Computed values

* AlGeO3 [P-31m]: DFT (PBEsol) lowest optical phonon at the zone centre (negative if imaginary) 193.8 cm⁻¹, mean electronic relative permittivity 3.559, mean lattice thermal conductivity at 300 K 39.40 W/(m K), lattice thermal conductivity across the c axis at 300 K 45.02 W/(m K), lattice thermal conductivity along the c axis at 300 K 28.15 W/(m K), mean lattice thermal conductivity at 300 K with a single isotope of each element 40.80 W/(m K)
* Sr2RuRhGe2 [P-4m2]: PET-OMat-S (machine-learned potential) (remark: doubtful: it relaxed to a cell whose proportions differ from the given one's by over 8%) lowest optical phonon at the zone centre (negative if imaginary) 89.37 cm⁻¹
* Mg2CdZn3O6 [P3m1], +1.6% biaxial strain in the (10-10) plane, other dimensions held: r2SCAN meta-GGA lowest optical phonon at the zone centre (negative if imaginary) 57.30 cm⁻¹, mean electronic relative permittivity 4.334, long-wavelength refractive index (mean over directions) 2.082
* Hf3S5Se [R3]: optB88-vdW lowest optical phonon at the zone centre (negative if imaginary) 56.28 cm⁻¹
* HgZnSe2 [Cm], at 4 GPa: DFT (PBEsol) lowest optical phonon at the zone centre (negative if imaginary) 12.37 cm⁻¹
* Y2Mn2CoCuGe4 [C222]: MACE-MPA-0 (machine-learned potential) lowest optical phonon at the zone centre (negative if imaginary) 56.02 cm⁻¹
* Rb4HgP2 [R-3m]: GAM lowest optical phonon at the zone centre (negative if imaginary) 44.55 cm⁻¹
* ReB [Pnma]: HSE06 hybrid DFT lowest optical phonon at the zone centre (negative if imaginary) 91.79 cm⁻¹